VP4 [C2/c, monoclinic]
functional: r2SCAN
shear modulus of elasticity: 61.8 GPa
elastic modulus (E): 141 GPa
bulk modulus: 54.7 GPa
universal anisotropy factor AU: 3.2

SrAu2Sn2 [I4/mmm, tetragonal]
functional: r2SCAN
electric field gradient Vzz at Au: -5.99 ×10²¹ V/m²
electric field gradient asymmetry η at the gold nucleus: 0.00

La2ScInO6 [P21/c, monoclinic], holes in the valence band
functional: HSE06+SOC
(S²σ/τ)_max at T = 300 K subject to abs(S) ≥ 100 μV/K: 8.5 ×10¹⁰ W/(m K² s)

CaMnSi [P4/nmm]
functional: r2SCAN+SOC
magnetocrystalline anisotropy constant: 0.29 MJ/m³
MCA energy: 0.11 meV per magnetic atom

C49-TiSi2 in contact with In2AsP(110)
functional: r2SCAN with HSE06 band edges
remark: this method failed a lab check: a barrier's change between two contacts on one III–V crystal; this method failed a lab check: a barrier's change between two nitrides or other such compounds on Si or Ge
Schottky barrier height for electrons: 0.00 eV
Schottky barrier height for holes: 0.75 eV

Ba2PdAuSb2 [P-6m2]
functional: r2SCAN+rVV10
electric field gradient Vzz at Au: 37.6 ×10²¹ V/m²
electric field gradient asymmetry η at the gold nucleus: 0.00
absolute value of the nuclear quadrupole coupling constant of gold: 497 MHz
highest ν_NQR(Au): 249 MHz

amorphous Fe0.77Si0.06B0.17
functional: r2SCAN
remark: a learned potential made the glass
elastic modulus (E): 151.655 GPa

LaAgSnTe3 [P21/m, monoclinic]
functional: r2SCAN+SOC
remark: The undoped crystal's own electrons and holes change the coefficient by 10 μV/K or more up to 10¹⁸ per cm³ at 900 K, and the second set's often at heavier doping and lower temperature too. Those values hang on the gap, and on giving electrons and holes the same relaxation time. r2SCAN usually makes a gap too narrow. HSE06 gives these bands a gap of 1.11 eV
intrinsic S at T = 900 K along the principal axis with the smallest σ: 59 μV K⁻¹

Cu2CdSnTe2S2 [Fmm2, orthorhombic]
functional: GW (G0W0@HSE06)
computed minimum direct energy gap: 0.82 eV

HfTi2Ir2In3 [Amm2, orthorhombic]
functional: r2SCAN
electric field gradient Vzz at Hf: 30.5 ×10²¹ V/m²
electric field gradient asymmetry η at the hafnium nucleus: 0.33
absolute value of the nuclear quadrupole coupling constant of hafnium: 2487 MHz
highest ν_NQR(Hf): 527 MHz

Sc2Pd5Pt [Pbam]
functional: r2SCAN
electric field gradient Vzz at Pt: -15.0 ×10²¹ V/m²
electric field gradient asymmetry η at the platinum nucleus: 0.11

YCuS2 [P212121], electrons
functional: HSE06+SOC
(S²σ/τ)_max at T = 600 K subject to abs(S) ≥ 100 μV/K: 25 ×10¹⁰ W/(m K² s)